Calculated properties

Within DFT (LDA), a neutral C interstitial in cubic AuAl₇ in Fm3̄m (supercell size: 64 atoms) is found to have a mean density of states in a window of roughly ±0.4 eV centred on EF of 0.368 states/eV per atom.

monoclinic Ag₂InSe₂S in Cc was studied in DFT (r2SCAN), where its length of lattice vector a equals 7.241 Å, its unit cell dimension b equals 12.66 Å and its unit cell dimension c equals 7.182 Å.

A neutral F interstitial in monoclinic Mg₂Cd₄S₃Se₃ in P2/m (supercell size: 24 atoms) was studied in DFT (LDA), where its calculated HOMO-LUMO gap equals 0.000 eV.

Au at the Ga position in delafossite copper(I) gallium oxide in R3̄m (7.69% Au-doped) was studied in hybrid DFT (HSE06), where its length of lattice vector a equals 3.006 Å, its unit cell dimension c equals 17.15 Å, its ⟨d⟩ from the doped site to its 6 NNs equals 2.168 Å and its ΔV/V (per-atom volumes) equals 1.854 %.